Computed values

trigonal MnFeCo (#156)
functional: SevenNet-0 (machine-learned potential)
volume per atom: 10.8 Å3/atom

monoclinic Hg4Zn2Se2STe3 (#6)
functional: PET-OMAD-S (machine-learned potential)
volume per atom: 28.7 Å3/atom